First-principles data

An O atom (bonded to 4 Zn; 3.79 Å from the defect) at interstitial H (charge +1; as a hydroxyl; nearest metals Zn at 2.5 Å, Zn at 2.5 Å, Zn at 2.5 Å, Zn at 2.6 Å and Zn at 2.7 Å) in amorphous In-Zn oxide (In:Zn = 1:5) was studied in LAK on r2SCAN geometries (remark: such values missed their lab check; a learned potential made the glass), where its quadrupole coupling C_Q of ¹⁷O equals 2.04 MHz.
Within HSE06 on r2SCAN geometries, an O atom (bonded to 3 Ga; 3.12 Å from the defect) at an O vacancy (charge +2; the missing O was bonded to 3 Ga; nearest metals Ga at 2.1 Å, Ga at 2.4 Å, Ga at 3.0 Å, Ga at 3.2 Å and Ga at 3.5 Å) in Ga$_{2}$O$_{3}$ with an amorphous structure (remark: such values missed their lab check; a learned potential made the glass; the structure isn't a minimum in HSE06; includes a lasting rearrangement of the glass) is found to have a quadrupole coupling C_Q of ¹⁷O of 5.03 MHz.